Computed values

orthorhombic AgCdAlTe3 (C2221, no. 20) (bands: hse06, direction: fastest, kelvin: 300, field: 20, length: 50) was studied in ensemble Monte Carlo (on r²SCAN's valleys corrected by HSE06), where its mean velocity of electrons over their first 50 nm at 20 kV/cm equals 1.34 10⁷ cm/s and its electron mobility along the field by Monte Carlo equals 1300 cm²/(V s).